Relaxed structures from a DFT study of W on Si's site at the Si core of the Frank partial of vacancy type in SiC (P63mc)

They can include metastable forms and reference structures, such as a clean host or a free molecule. Learned potentials proposed many of the starting structures, and made any amorphous part.

The defect in the perfect supercell (C384Si383W, charge -1, net moment 3 μB), relaxed in r2SCAN:
768
Lattice="15.992 -20.1532 0 15.992 20.1532 0 0 0 12.3107" pbc="T T T"
Si 15.992 -20.129 0.001
Si 17.768 -17.628 0.001
C 17.769 -15.731 -0.001
Si 15.991 -15.112 -0.001
C 10.661 -13.226 0
C 15.992 -13.222 0
C 21.324 -13.223 -0.001
Si 14.215 -12.594 0
Si 19.546 -12.594 0
C 8.885 -10.703 0
C 14.215 -10.699 0
C 19.546 -10.699 0
Si 10.661 -10.077 0
Si 15.992 -10.077 0
Si 21.323 -10.077 0
C 10.662 -8.189 0
C 15.992 -8.188 0
C 21.322 -8.188 0
Si 7.108 -7.56 0
Si 12.438 -7.558 0
Si 17.769 -7.558 0
Si 23.1 -7.558 0
C 7.115 -5.667 -0.001
C 12.441 -5.663 0
C 17.769 -5.663 0
C 23.098 -5.664 0
Si 5.332 -5.046 0.004
Si 10.663 -5.04 0
Si 15.993 -5.04 0
Si 21.323 -5.04 0
Si 26.655 -5.04 -0.001
C 10.667 -3.152 0
C 15.993 -3.151 0
C 21.321 -3.151 0
C 26.648 -3.151 0
Si 8.889 -2.521 -0.001
Si 14.216 -2.521 0
Si 19.546 -2.521 0
Si 24.875 -2.521 0.001
C 3.56 -0.62 0
C 8.888 -0.625 0
C 14.216 -0.626 0
C 19.545 -0.626 0
C 24.874 -0.625 0
Si 5.332 0 0
Si 10.662 -0.002 0
Si 15.992 -0.002 0
Si 21.323 -0.002 0
Si 26.654 -0.002 0
C 5.335 1.892 0
C 10.663 1.886 0
C 15.993 1.886 0
C 21.322 1.886 0
C 26.652 1.888 0
Si 7.109 2.519 -0.001
Si 12.439 2.517 0
Si 17.769 2.517 0
Si 23.1 2.517 0
Si 28.431 2.52 0
C 7.11 4.415 0
C 12.439 4.411 0
C 17.769 4.41 0
C 23.1 4.412 0
C 28.43 4.417 -0.001
Si 5.333 5.041 0
Si 10.662 5.035 0
Si 15.992 5.035 0
Si 21.323 5.036 0
Si 26.654 5.037 0
C 10.661 6.923 0
C 15.992 6.921 0
C 21.323 6.923 0
Si 8.885 7.556 0
Si 14.215 7.554 0
Si 19.546 7.555 0
Si 24.876 7.556 0
C 14.215 9.446 0
C 19.547 9.446 0
C 8.884 9.451 0
Si 10.662 10.074 0
Si 15.992 10.074 0
C 10.66 11.962 0
C 15.991 11.957 -0.001
Si 12.44 12.593 0.001
C 12.436 14.488 0
Si 15.998 15.11 0.012
Si 15.104 -17.628 1.539
C 15.102 -15.731 1.539
Si 13.327 -15.113 1.539
Si 18.659 -15.113 1.539
C 13.326 -13.224 1.539
C 18.658 -13.223 1.539
Si 11.549 -12.595 1.539
Si 16.881 -12.594 1.539
C 11.55 -10.7 1.539
C 16.881 -10.699 1.539
C 22.211 -10.7 1.539
Si 7.996 -10.079 1.539
Si 13.326 -10.077 1.539
Si 18.658 -10.077 1.539
C 7.998 -8.192 1.539
C 13.327 -8.188 1.539
C 18.657 -8.188 1.539
C 23.987 -8.189 1.539
Si 9.773 -7.558 1.539
Si 15.104 -7.558 1.539
Si 20.435 -7.558 1.539
Si 25.766 -7.558 1.539
C 9.777 -5.665 1.539
C 15.105 -5.663 1.539
C 20.434 -5.663 1.539
C 25.764 -5.664 1.539
Si 7.998 -5.042 1.539
Si 13.328 -5.04 1.539
Si 18.658 -5.04 1.539
Si 23.989 -5.04 1.539
C 2.829 -3.197 1.539
C 8.006 -3.153 1.539
C 13.329 -3.151 1.539
C 18.657 -3.151 1.539
C 23.984 -3.151 1.539
C 29.317 -3.148 1.539
Si 6.227 -2.522 1.539
Si 11.552 -2.521 1.539
Si 16.881 -2.52 1.539
Si 22.21 -2.521 1.539
Si 27.542 -2.52 1.539
C 6.223 -0.625 1.539
C 11.552 -0.626 1.539
C 16.881 -0.626 1.539
C 22.21 -0.626 1.539
C 27.54 -0.623 1.539
C 0.888 -0.472 1.539
Si 2.665 0.023 1.539
Si 7.997 -0.002 1.539
Si 13.327 -0.002 1.539
Si 18.657 -0.002 1.539
Si 23.988 -0.002 1.539
Si 29.323 0 1.539
C 2.682 1.915 1.539
C 7.999 1.888 1.539
C 13.328 1.886 1.539
C 18.657 1.886 1.539
C 23.988 1.887 1.539
C 29.318 1.893 1.539
Si 4.449 2.531 1.539
Si 9.774 2.518 1.539
Si 15.104 2.517 1.539
Si 20.435 2.517 1.539
Si 25.766 2.518 1.539
C 4.449 4.425 1.539
C 9.774 4.412 1.539
C 15.104 4.41 1.539
C 20.434 4.411 1.539
C 25.765 4.414 1.539
Si 7.997 5.037 1.539
Si 13.327 5.035 1.539
Si 18.658 5.035 1.539
Si 23.989 5.036 1.539
C 7.997 6.926 1.539
C 13.326 6.922 1.539
C 18.658 6.922 1.539
C 23.988 6.924 1.539
Si 6.22 7.558 1.539
Si 11.549 7.554 1.539
Si 16.881 7.555 1.539
Si 22.211 7.555 1.539
C 11.548 9.447 1.539
C 16.881 9.446 1.539
C 22.212 9.448 1.539
Si 7.997 10.076 1.539
Si 13.326 10.071 1.539
Si 18.658 10.074 1.539
C 13.323 11.954 1.539
C 18.66 11.958 1.539
Si 15.1 12.592 1.539
Si 20.441 12.589 1.539
C 15.091 14.475 1.539
C 20.447 14.466 1.539
Si 13.331 15.113 1.539
Si 18.645 15.111 1.539
W 16.883 17.588 1.539
Si 15.992 -20.129 3.077
C 15.983 -18.237 3.092
Si 17.768 -17.628 3.077
C 17.769 -15.731 3.079
Si 15.991 -15.112 3.079
C 10.661 -13.226 3.078
C 15.992 -13.222 3.078
C 21.324 -13.223 3.079
Si 14.215 -12.594 3.078
Si 19.546 -12.594 3.078
C 8.885 -10.703 3.078
C 14.215 -10.699 3.078
C 19.546 -10.699 3.078
Si 10.661 -10.077 3.078
Si 15.992 -10.077 3.078
Si 21.323 -10.077 3.078
C 10.662 -8.189 3.078
C 15.992 -8.188 3.078
C 21.322 -8.188 3.078
Si 7.108 -7.56 3.078
Si 12.438 -7.558 3.078
Si 17.769 -7.558 3.078
Si 23.1 -7.558 3.078
C 7.115 -5.667 3.079
C 12.441 -5.663 3.078
C 17.769 -5.663 3.078
C 23.098 -5.664 3.078
Si 5.333 -5.046 3.074
Si 10.663 -5.04 3.078
Si 15.993 -5.04 3.078
Si 21.323 -5.04 3.078
Si 26.655 -5.04 3.079
C 5.366 -3.155 3.091
C 10.667 -3.152 3.078
C 15.993 -3.151 3.078
C 21.321 -3.151 3.078
C 26.648 -3.151 3.078
Si 3.596 -2.517 3.085
Si 8.889 -2.521 3.079
Si 14.216 -2.521 3.078
Si 19.546 -2.52 3.078
Si 24.875 -2.521 3.077
C 3.56 -0.62 3.078
C 8.888 -0.625 3.078
C 14.216 -0.626 3.078
C 19.545 -0.626 3.078
C 24.874 -0.625 3.078
C 30.203 -0.619 3.081
Si 5.332 0 3.078
Si 10.662 -0.002 3.078
Si 15.992 -0.002 3.078
Si 21.323 -0.002 3.078
Si 26.654 -0.002 3.078
C 5.335 1.892 3.078
C 10.663 1.886 3.078
C 15.993 1.886 3.078
C 21.322 1.886 3.078
C 26.652 1.888 3.078
Si 7.109 2.519 3.078
Si 12.439 2.517 3.078
Si 17.769 2.517 3.078
Si 23.1 2.517 3.078
Si 28.431 2.52 3.078
C 7.11 4.415 3.078
C 12.439 4.411 3.078
C 17.769 4.41 3.078
C 23.1 4.412 3.078
C 28.43 4.417 3.079
Si 5.333 5.041 3.078
Si 10.662 5.035 3.078
Si 15.992 5.035 3.078
Si 21.323 5.036 3.078
Si 26.654 5.037 3.078
C 10.661 6.923 3.078
C 15.992 6.921 3.078
C 21.323 6.923 3.078
Si 8.885 7.556 3.078
Si 14.215 7.554 3.078
Si 19.546 7.555 3.078
Si 24.876 7.556 3.078
C 14.215 9.446 3.078
C 19.547 9.446 3.078
C 8.884 9.451 3.078
Si 10.662 10.074 3.078
Si 15.992 10.074 3.078
Si 21.323 10.072 3.079
C 10.66 11.962 3.078
C 15.991 11.957 3.079
C 21.326 11.956 3.081
Si 12.44 12.593 3.077
Si 17.771 12.592 3.081
C 12.436 14.488 3.078
C 17.775 14.476 3.088
Si 15.998 15.11 3.066
Si 14.188 17.637 3.107
C 15.911 16.957 3.212
Si 15.1 -17.622 4.622
C 15.1 -15.727 4.622
Si 13.325 -15.112 4.618
Si 18.657 -15.114 4.617
C 13.325 -13.223 4.617
C 18.658 -13.223 4.617
Si 11.549 -12.595 4.617
Si 16.881 -12.594 4.617
C 11.55 -10.7 4.617
C 16.881 -10.699 4.617
C 22.211 -10.7 4.617
Si 7.996 -10.078 4.617
Si 13.326 -10.077 4.617
Si 18.658 -10.077 4.617
C 7.998 -8.191 4.617
C 13.327 -8.188 4.617
C 18.657 -8.188 4.617
C 23.987 -8.19 4.617
Si 9.773 -7.558 4.617
Si 15.104 -7.557 4.617
Si 20.434 -7.558 4.617
Si 25.765 -7.559 4.617
C 9.777 -5.664 4.618
C 15.105 -5.663 4.617
C 20.433 -5.663 4.616
C 25.762 -5.665 4.617
Si 7.999 -5.04 4.617
Si 13.328 -5.04 4.617
Si 18.658 -5.04 4.616
Si 23.988 -5.04 4.617
C 8.01 -3.152 4.622
C 13.33 -3.151 4.617
C 18.657 -3.151 4.616
C 23.984 -3.151 4.616
C 29.288 -3.156 4.635
C 2.666 -3.147 4.614
Si 6.234 -2.522 4.623
Si 11.553 -2.521 4.617
Si 16.881 -2.52 4.616
Si 22.21 -2.521 4.616
Si 27.528 -2.523 4.624
C 0.887 -0.619 4.619
C 6.224 -0.625 4.618
C 11.552 -0.626 4.617
C 16.881 -0.626 4.616
C 22.209 -0.626 4.617
C 27.537 -0.625 4.619
Si 2.664 0 4.613
Si 7.998 -0.002 4.617
Si 13.328 -0.002 4.617
Si 18.657 -0.002 4.616
Si 23.988 -0.002 4.617
Si 29.318 0 4.617
C 2.666 1.893 4.617
C 7.999 1.888 4.617
C 13.328 1.886 4.617
C 18.657 1.886 4.616
C 23.987 1.887 4.617
C 29.316 1.893 4.619
Si 4.442 2.52 4.616
Si 9.774 2.518 4.617
Si 15.104 2.517 4.617
Si 20.434 2.517 4.616
Si 25.765 2.518 4.617
C 4.443 4.417 4.616
C 9.774 4.412 4.617
C 15.104 4.411 4.617
C 20.434 4.411 4.617
C 25.764 4.413 4.617
Si 7.997 5.037 4.617
Si 13.327 5.035 4.617
Si 18.658 5.035 4.617
Si 23.988 5.036 4.617
C 7.997 6.926 4.617
C 13.326 6.922 4.617
C 18.658 6.922 4.617
C 23.988 6.924 4.617
Si 6.22 7.558 4.617
Si 11.55 7.554 4.617
Si 16.881 7.554 4.617
Si 22.211 7.555 4.617
C 11.548 9.447 4.617
C 16.881 9.446 4.617
C 22.213 9.448 4.618
Si 7.996 10.075 4.617
Si 13.326 10.072 4.616
Si 18.658 10.071 4.618
C 13.322 11.955 4.617
C 18.66 11.954 4.619
Si 15.101 12.588 4.621
Si 20.433 12.594 4.616
C 15.096 14.465 4.624
C 20.436 14.488 4.617
Si 13.328 15.107 4.619
Si 18.655 15.113 4.613
Si 16.867 17.637 4.649
C 15.99 -18.26 6.157
Si 17.768 -17.633 6.155
C 17.768 -15.736 6.156
Si 15.991 -15.111 6.157
C 10.661 -13.226 6.155
C 15.993 -13.222 6.156
C 21.323 -13.226 6.156
Si 14.215 -12.594 6.155
Si 19.546 -12.595 6.156
C 8.885 -10.702 6.156
C 14.215 -10.699 6.155
C 19.546 -10.7 6.156
Si 10.661 -10.077 6.156
Si 15.992 -10.076 6.155
Si 21.323 -10.077 6.156
C 10.663 -8.189 6.156
C 15.992 -8.188 6.155
C 21.322 -8.189 6.155
Si 7.107 -7.558 6.155
Si 12.439 -7.558 6.156
Si 17.769 -7.557 6.155
Si 23.099 -7.558 6.155
C 7.11 -5.664 6.156
C 12.441 -5.663 6.156
C 17.769 -5.663 6.155
C 23.097 -5.664 6.155
Si 5.33 -5.039 6.154
Si 10.664 -5.04 6.156
Si 15.993 -5.04 6.155
Si 21.322 -5.04 6.155
Si 26.651 -5.041 6.156
C 5.335 -3.15 6.156
C 10.668 -3.151 6.157
C 15.994 -3.151 6.155
C 21.319 -3.151 6.155
C 26.639 -3.152 6.16
Si 3.554 -2.52 6.154
Si 8.891 -2.521 6.158
Si 14.217 -2.52 6.155
Si 19.545 -2.52 6.155
Si 24.87 -2.521 6.158
C 3.555 -0.623 6.155
C 8.889 -0.625 6.156
C 14.217 -0.626 6.155
C 19.545 -0.626 6.155
C 24.872 -0.625 6.156
C 30.205 -0.624 6.156
Si -0.001 0.001 6.155
Si 5.331 -0.002 6.155
Si 10.663 -0.002 6.156
Si 15.993 -0.002 6.155
Si 21.322 -0.002 6.155
Si 26.652 -0.002 6.156
C 5.332 1.889 6.155
C 10.663 1.887 6.156
C 15.993 1.886 6.155
C 21.322 1.886 6.155
C 26.651 1.888 6.156
Si 7.107 2.518 6.155
Si 12.439 2.517 6.156
Si 17.769 2.517 6.155
Si 23.099 2.518 6.155
Si 28.429 2.52 6.156
C 7.108 4.414 6.155
C 12.439 4.411 6.156
C 17.769 4.41 6.155
C 23.099 4.412 6.155
C 28.428 4.416 6.156
Si 5.33 5.037 6.155
Si 10.662 5.036 6.156
Si 15.992 5.035 6.155
Si 21.323 5.035 6.155
Si 26.653 5.037 6.156
C 10.661 6.923 6.156
C 15.992 6.921 6.155
C 21.323 6.923 6.156
Si 8.885 7.556 6.156
Si 14.216 7.554 6.155
Si 19.546 7.554 6.156
Si 24.876 7.557 6.156
C 14.215 9.447 6.155
C 19.547 9.446 6.156
C 8.884 9.45 6.156
Si 10.661 10.074 6.155
Si 15.994 10.071 6.156
Si 21.323 10.075 6.156
C 10.659 11.961 6.156
C 15.993 11.954 6.158
C 21.324 11.962 6.156
Si 12.438 12.592 6.156
Si 17.769 12.594 6.154
C 12.432 14.484 6.157
C 17.768 14.488 6.155
Si 15.986 15.107 6.153
C 15.986 16.997 6.178
Si 14.21 17.63 6.158
Si 15.103 -17.632 7.694
C 15.102 -15.735 7.694
Si 13.326 -15.114 7.694
Si 18.657 -15.115 7.694
C 13.326 -13.225 7.694
C 18.658 -13.225 7.694
Si 11.55 -12.596 7.694
Si 16.881 -12.593 7.694
C 11.55 -10.701 7.694
C 16.881 -10.698 7.694
C 22.211 -10.701 7.694
Si 7.996 -10.078 7.694
Si 13.327 -10.077 7.694
Si 18.658 -10.076 7.694
C 7.997 -8.19 7.694
C 13.328 -8.188 7.694
C 18.657 -8.188 7.694
C 23.986 -8.19 7.694
Si 9.773 -7.558 7.694
Si 15.104 -7.557 7.694
Si 20.434 -7.558 7.694
Si 25.764 -7.559 7.694
C 9.776 -5.663 7.694
C 15.105 -5.663 7.694
C 20.434 -5.663 7.694
C 25.759 -5.666 7.694
Si 7.997 -5.039 7.694
Si 13.329 -5.04 7.694
Si 18.658 -5.039 7.694
Si 23.986 -5.04 7.694
C 8.001 -3.151 7.694
C 13.331 -3.151 7.694
C 18.657 -3.151 7.694
C 23.978 -3.152 7.694
C 29.309 -3.154 7.694
C 2.667 -3.149 7.694
Si 6.22 -2.52 7.694
Si 11.555 -2.521 7.694
Si 16.881 -2.52 7.694
Si 22.207 -2.521 7.694
Si 27.536 -2.523 7.694
C 0.888 -0.624 7.694
C 6.222 -0.624 7.694
C 11.553 -0.626 7.694
C 16.881 -0.626 7.694
C 22.208 -0.626 7.694
C 27.538 -0.625 7.694
Si 2.665 -0.002 7.694
Si 7.997 -0.002 7.694
Si 13.328 -0.002 7.694
Si 18.657 -0.002 7.694
Si 23.986 -0.002 7.694
Si 29.318 -0.002 7.694
C 2.665 1.89 7.694
C 7.997 1.887 7.694
C 13.328 1.886 7.694
C 18.657 1.886 7.694
C 23.986 1.887 7.694
C 29.316 1.89 7.694
Si 4.441 2.518 7.694
Si 9.773 2.517 7.694
Si 15.104 2.517 7.694
Si 20.434 2.517 7.694
Si 25.764 2.518 7.694
C 4.442 4.415 7.694
C 9.774 4.412 7.694
C 15.104 4.411 7.694
C 20.434 4.411 7.694
C 25.763 4.414 7.694
Si 7.996 5.036 7.694
Si 13.327 5.035 7.694
Si 18.658 5.035 7.694
Si 23.988 5.037 7.694
C 7.996 6.925 7.694
C 13.327 6.922 7.694
C 18.658 6.921 7.694
C 23.988 6.925 7.694
Si 6.219 7.557 7.694
Si 11.55 7.555 7.694
Si 16.881 7.553 7.694
Si 22.211 7.556 7.694
C 11.549 9.448 7.694
C 16.882 9.444 7.694
C 22.212 9.45 7.694
Si 7.996 10.075 7.694
Si 13.327 10.073 7.694
Si 18.658 10.074 7.694
C 13.325 11.958 7.694
C 18.658 11.961 7.694
Si 15.104 12.591 7.694
Si 20.434 12.596 7.694
C 15.1 14.482 7.694
C 20.435 14.49 7.694
Si 13.325 15.109 7.694
Si 18.653 15.114 7.694
Si 16.877 17.63 7.694
C 15.99 -18.26 9.232
Si 17.768 -17.633 9.234
C 17.768 -15.736 9.233
Si 15.991 -15.111 9.232
C 10.661 -13.226 9.233
C 15.993 -13.222 9.232
C 21.323 -13.226 9.233
Si 14.215 -12.594 9.233
Si 19.546 -12.595 9.233
C 8.885 -10.702 9.233
C 14.216 -10.699 9.233
C 19.546 -10.7 9.233
Si 10.661 -10.077 9.233
Si 15.992 -10.076 9.233
Si 21.323 -10.077 9.233
C 10.663 -8.189 9.233
C 15.992 -8.188 9.233
C 21.322 -8.189 9.233
Si 7.107 -7.558 9.233
Si 12.439 -7.558 9.233
Si 17.769 -7.557 9.233
Si 23.099 -7.558 9.233
C 7.11 -5.664 9.233
C 12.441 -5.663 9.233
C 17.77 -5.663 9.233
C 23.097 -5.664 9.233
Si 5.33 -5.039 9.235
Si 10.664 -5.04 9.233
Si 15.993 -5.04 9.233
Si 21.322 -5.04 9.233
Si 26.651 -5.041 9.232
C 5.335 -3.15 9.232
C 10.668 -3.151 9.231
C 15.994 -3.151 9.233
C 21.32 -3.151 9.234
C 26.639 -3.152 9.229
Si 3.554 -2.52 9.234
Si 8.891 -2.521 9.231
Si 14.217 -2.52 9.233
Si 19.545 -2.52 9.233
Si 24.87 -2.521 9.231
C 3.555 -0.623 9.233
C 8.889 -0.625 9.232
C 14.217 -0.626 9.233
C 19.545 -0.626 9.233
C 24.872 -0.625 9.232
C 30.205 -0.624 9.232
Si -0.001 0.001 9.234
Si 5.331 -0.002 9.233
Si 10.663 -0.002 9.233
Si 15.993 -0.002 9.233
Si 21.322 -0.002 9.233
Si 26.652 -0.002 9.232
C 5.332 1.889 9.233
C 10.663 1.887 9.233
C 15.993 1.886 9.233
C 21.322 1.886 9.233
C 26.651 1.888 9.232
Si 7.107 2.518 9.233
Si 12.439 2.517 9.233
Si 17.769 2.517 9.233
Si 23.099 2.518 9.233
Si 28.429 2.52 9.232
C 7.108 4.414 9.233
C 12.439 4.411 9.233
C 17.769 4.41 9.233
C 23.099 4.412 9.233
C 28.428 4.416 9.232
Si 5.33 5.037 9.233
Si 10.662 5.036 9.233
Si 15.992 5.035 9.233
Si 21.323 5.035 9.233
Si 26.653 5.037 9.233
C 10.661 6.923 9.233
C 15.992 6.921 9.233
C 21.323 6.923 9.233
Si 8.885 7.556 9.233
Si 14.216 7.554 9.233
Si 19.546 7.554 9.232
Si 24.876 7.557 9.233
C 14.215 9.446 9.233
C 19.547 9.446 9.232
C 8.884 9.45 9.233
Si 10.661 10.074 9.233
Si 15.994 10.071 9.232
Si 21.323 10.075 9.233
C 10.659 11.961 9.233
C 15.993 11.954 9.231
C 21.324 11.962 9.233
Si 12.438 12.592 9.233
Si 17.769 12.594 9.234
C 12.432 14.485 9.231
C 17.768 14.488 9.233
Si 15.986 15.107 9.236
C 15.986 16.997 9.211
Si 14.21 17.63 9.23
Si 16.867 17.637 10.739
Si 15.1 -17.622 10.767
C 15.1 -15.727 10.767
Si 13.325 -15.112 10.771
Si 18.657 -15.114 10.772
C 13.325 -13.223 10.772
C 18.658 -13.223 10.771
Si 11.549 -12.595 10.772
Si 16.881 -12.594 10.772
C 11.55 -10.7 10.772
C 16.881 -10.699 10.772
C 22.211 -10.7 10.771
Si 7.996 -10.078 10.771
Si 13.327 -10.077 10.772
Si 18.658 -10.077 10.772
C 7.998 -8.191 10.771
C 13.327 -8.188 10.772
C 18.657 -8.188 10.772
C 23.987 -8.19 10.772
Si 9.773 -7.558 10.771
Si 15.104 -7.557 10.772
Si 20.434 -7.558 10.772
Si 25.765 -7.559 10.772
C 9.777 -5.664 10.771
C 15.105 -5.663 10.772
C 20.433 -5.663 10.772
C 25.762 -5.665 10.772
Si 7.999 -5.04 10.772
Si 13.328 -5.04 10.772
Si 18.658 -5.04 10.772
Si 23.988 -5.04 10.772
C 8.01 -3.152 10.767
C 13.33 -3.151 10.772
C 18.657 -3.151 10.772
C 23.984 -3.151 10.772
C 29.288 -3.156 10.754
C 2.666 -3.147 10.774
Si 6.234 -2.522 10.766
Si 11.553 -2.521 10.771
Si 16.881 -2.52 10.772
Si 22.21 -2.521 10.772
Si 27.528 -2.523 10.764
C 0.887 -0.619 10.77
C 6.224 -0.625 10.771
C 11.552 -0.626 10.772
C 16.881 -0.626 10.772
C 22.209 -0.626 10.772
C 27.537 -0.625 10.77
Si 2.664 0 10.776
Si 7.998 -0.002 10.771
Si 13.328 -0.002 10.772
Si 18.657 -0.002 10.772
Si 23.988 -0.002 10.772
Si 29.318 0 10.771
C 2.666 1.893 10.772
C 7.999 1.888 10.771
C 13.328 1.886 10.772
C 18.657 1.886 10.772
C 23.987 1.887 10.772
C 29.316 1.892 10.769
Si 4.442 2.52 10.773
Si 9.774 2.518 10.771
Si 15.104 2.517 10.772
Si 20.434 2.517 10.772
Si 25.765 2.518 10.772
C 4.443 4.417 10.772
C 9.774 4.412 10.772
C 15.104 4.411 10.772
C 20.434 4.411 10.772
C 25.764 4.413 10.772
Si 7.997 5.037 10.772
Si 13.327 5.035 10.772
Si 18.658 5.035 10.772
Si 23.988 5.036 10.772
C 7.997 6.926 10.772
C 13.326 6.922 10.772
C 18.658 6.922 10.772
C 23.988 6.924 10.772
Si 6.22 7.558 10.771
Si 11.55 7.554 10.772
Si 16.881 7.554 10.772
Si 22.211 7.555 10.771
C 11.548 9.447 10.772
C 16.881 9.446 10.772
C 22.213 9.448 10.771
Si 7.996 10.075 10.772
Si 13.326 10.072 10.772
Si 18.658 10.071 10.771
C 13.322 11.955 10.772
C 18.659 11.954 10.769
Si 15.101 12.588 10.767
Si 20.433 12.594 10.773
C 15.096 14.465 10.764
C 20.436 14.488 10.772
Si 13.328 15.107 10.77
Si 18.655 15.113 10.776
C 15.911 16.957 12.176
C 15.983 -18.237 12.297
C 5.366 -3.155 12.297
Si 3.596 -2.517 12.303
C 30.204 -0.619 12.307
Si 21.323 10.072 12.309
C 21.326 11.956 12.308
Si 17.771 12.592 12.308
C 17.775 14.475 12.301
Si 14.188 17.637 12.281
